Computed values

Q: What does r2SCAN + Boltzmann transport with a constant mean free path give for In3Ir in No. 62 (after r2SCAN structural relaxation, unit cell with c < a < b) (remark: not checked against measurements)?
A: The transverse ordinary magnetoresistance Δρ/ρ0 (three-axis mean, B × mean free path = 100 T·nm) is 3.3 %, the transverse ordinary magnetoresistance Δρ/ρ0 (three-axis mean, B × mean free path = 1000 T·nm) is 76 %, the orbital Δρ∥/ρ0 averaged over three axes at Bℓ = 100 T·nm is 2.3 % and the orbital Δρ∥/ρ0 averaged over three axes at Bℓ = 1000 T·nm is 38 %.